At the r²SCAN level, a Ga atom (neighbours O at 1.82, 1.89 and 1.93 Å; nearest metal Zn at 2.72 Å; 2.33 Å from the defect) with the most spin in its sphere at an O vacancy holding one H (charge 0; as H on metal; the missing O was bonded to 1 In, 2 Ga and 1 Zn; nearest metals Zn at 1.7 Å, Ga at 1.9 Å, Ga at 2.3 Å, In at 2.7 Å and Ga at 3.2 Å) in non-crystalline In–Ga–Zn oxide with [In]:[Ga]:[Zn] = 1:3:6 (remark: a learned potential made the glass; it may ionize in a larger cell; this form is never the stable one in HSE06) shows a s-orbital spin population in the atom's PAW sphere of 0.106 electrons, a p component of the local spin magnetization in the PAW sphere of 0.086 electrons and a local d spin magnetization in the PAW sphere of 0.012 electrons. At the HSE06 on r2SCAN geometries level, an O atom (neighbours In at 2.09 Å (which has 6 O), In at 2.11 Å (3 O), In at 2.12 Å (5 O); 3.29 Å from the defect) at an O vacancy holding one H (charge 0; as H on metal; the missing O was bonded to 1 In and 2 Zn; nearest metals Zn at 1.6 Å, Zn at 2.0 Å, In at 2.1 Å, Zn at 3.8 Å and In at 4.0 Å) in a-InGaZnO4 (low density, 5.24 g/cc) (remark: a learned potential made the glass; it may ionize in a larger cell; this form is never the stable one in HSE06) shows a s-orbital spin population in the atom's PAW sphere of 0.011 electrons and a p component of the local spin magnetization in the PAW sphere of 0.052 electrons. According to r²SCAN, an H atom (neighbours Ga at 1.61 Å (which has 3 O), Zn at 1.92 Å (3 O); nearest O at 2.77 and 2.78 Å) at an O vacancy holding one H (charge 0; as H on metal; the missing O was bonded to 2 Ga and 1 Zn; nearest metals Ga at 1.7 Å, Zn at 2.0 Å, Ga at 2.9 Å, Zn at 3.0 Å and Zn at 3.3 Å) in amorphous oxide of Ga and Zn in the atomic ratio 1:5 (remark: a learned potential made the glass; it may ionize in a larger cell; this form is never the stable one in HSE06) has a s-orbital spin population in the atom's PAW sphere of 0.005 electrons. At the HSE06 on r2SCAN geometries level, an H atom (neighbours Zn at 1.80 Å (which has 3 O), In at 1.87 Å (5 O), In at 2.38 Å (4 O); nearest O at 2.63 and 2.75 Å) at an O vacancy holding one H (charge 0; as H on metal; the missing O was bonded to 3 In and 1 Zn; nearest metals Zn at 1.9 Å, In at 2.0 Å, In at 2.3 Å, In at 2.6 Å and Zn at 3.7 Å) in non-crystalline In–Ga–Zn oxide with [In]:[Ga]:[Zn] = 1:1:2 (remark: a learned potential made the glass; it may ionize in a larger cell; this form is never the stable one in HSE06) shows a s-orbital spin population in the atom's PAW sphere of 0.015 electrons. At the HSE06 on r2SCAN geometries level, an O atom (neighbours Zn at 1.94 Å (which has 4 O), Zn at 1.96 Å (4 O), In at 2.10 Å (6 O); 3.28 Å from the defect) at an O vacancy holding one H (charge 0; as H on metal; the missing O was bonded to 2 In and 2 Zn; nearest metals In at 1.7 Å, In at 2.1 Å, Zn at 2.5 Å, Zn at 2.7 Å and Zn at 2.9 Å) in amorphous In-Ga-Zn oxide (In:Ga:Zn = 5:1:6) (remark: a learned potential made the glass; it may ionize in a larger cell; this form is never the stable one in HSE06) shows a s-orbital spin population in the atom's PAW sphere of 0.004 electrons and a p component of the local spin magnetization in the PAW sphere of 0.040 electrons. At the HSE06 on r2SCAN geometries level, a Zn atom (neighbours O at 2.05, 2.05, 2.06 and 2.37 Å; H at 1.68 Å; nearest metal Ga at 2.92 Å; 1.68 Å from the defect) at an O vacancy holding one H (charge 0; as H on metal; the missing O was bonded to 1 In, 1 Ga and 1 Zn; nearest metals Ga at 1.8 Å, Zn at 2.2 Å, In at 2.5 Å, Zn at 3.2 Å and Ga at 3.2 Å) in non-crystalline In–Ga–Zn oxide with [In]:[Ga]:[Zn] = 1:2:1 (remark: a learned potential made the glass; this form is never the stable one in HSE06) shows a s-orbital spin population in the atom's PAW sphere of 0.009 electrons, a p component of the local spin magnetization in the PAW sphere of 0.007 electrons and a local d spin magnetization in the PAW sphere of 0.001 electrons. According to r²SCAN, an O atom (neighbours Zn at 1.90 Å (which has 2 O), Zn at 2.00 Å (4 O), Zn at 2.07 Å (4 O), In at 2.12 Å (5 O); 2.78 Å from the defect) at an O vacancy holding one H (charge 0; as H on metal; the missing O was bonded to 1 In and 3 Zn; nearest metals Zn at 2.0 Å, Zn at 2.3 Å, Zn at 2.3 Å, In at 2.4 Å and Zn at 2.7 Å) in amorphous In-Zn oxide (In:Zn = 1:2) (remark: a learned potential made the glass; it may ionize in a larger cell; this form is never the stable one in HSE06) has a s-orbital spin population in the atom's PAW sphere of 0.008 electrons and a p component of the local spin magnetization in the PAW sphere of 0.071 electrons. According to LAK on r2SCAN geometries, an H atom (neighbours Ga at 1.62 Å (which has 4 O), Ga at 1.80 Å (3 O); nearest O at 2.52 and 2.63 Å) at an O vacancy holding one H (charge 0; as H on metal; the missing O was bonded to 3 Ga and 1 Zn; nearest metals Ga at 1.6 Å, Ga at 1.9 Å, Ga at 2.0 Å, Zn at 2.6 Å and Ga at 3.5 Å) in amorphous oxide of Ga and Zn in the atomic ratio 5:1 (remark: a learned potential made the glass; this form is never the stable one in HSE06) has a s-orbital spin population in the atom's PAW sphere of 0.028 electrons. At the r²SCAN level, an O atom (neighbours Ga at 1.86 Å (which has 3 O), In at 2.08 Å (4 O), In at 2.15 Å (5 O); 2.6 Å from the defect) at an O vacancy holding one H (charge 0; as H on metal; the missing O was bonded to 1 In and 2 Ga; nearest metals Ga at 1.7 Å, In at 2.2 Å, Ga at 2.8 Å, Ga at 2.8 Å and Ga at 3.3 Å) in non-crystalline In–Ga–Zn oxide with [In]:[Ga]:[Zn] = 1:3:2 (remark: a learned potential made the glass; this form is never the stable one in HSE06) shows a s-orbital spin population in the atom's PAW sphere of 0.006 electrons and a p component of the local spin magnetization in the PAW sphere of 0.064 electrons. According to HSE06 on r2SCAN geometries, an In atom (neighbours O at 2.13, 2.13, 2.13, 2.17, 2.34 and 2.51 Å; nearest metal Ga at 3.17 Å; 4.41 Å from the defect) at an O vacancy holding one H (charge 0; as H on metal; the missing O was bonded to 3 Ga; nearest metals Ga at 1.6 Å, Ga at 1.9 Å, Ga at 2.3 Å, In at 3.3 Å and In at 3.7 Å) in amorphous oxide of In and Ga in the atomic ratio 1:2 (remark: a learned potential made the glass; it may ionize in a larger cell; this form is never the stable one in HSE06) has a s-orbital spin population in the atom's PAW sphere of 0.007 electrons, a p component of the local spin magnetization in the PAW sphere of 0.002 electrons and a local d spin magnetization in the PAW sphere of 0.001 electrons. According to r²SCAN, an In atom (neighbours O at 2.05, 2.06, 2.06, 2.27 and 2.57 Å; H at 2.20 Å; nearest metal Ga at 3.18 Å; 2.2 Å from the defect) at an O vacancy holding one H (charge 0; as H on metal; the missing O was bonded to 1 In and 2 Ga; nearest metals Ga at 1.7 Å, Ga at 1.9 Å, In at 2.4 Å, Ga at 3.4 Å and Zn at 3.5 Å) in non-crystalline In–Ga–Zn oxide with [In]:[Ga]:[Zn] = 1:4:1 (remark: a learned potential made the glass; it may ionize in a larger cell; this form is never the stable one in HSE06) has a s-orbital spin population in the atom's PAW sphere of 0.009 electrons, a p component of the local spin magnetization in the PAW sphere of 0.009 electrons and a local d spin magnetization in the PAW sphere of 0.003 electrons.